First-principles data

amorphous Ge21Te45S34 by r²SCAN with HSE06's shift (remark: a learned potential made the glass) → refractive index at 1550 nm 3.424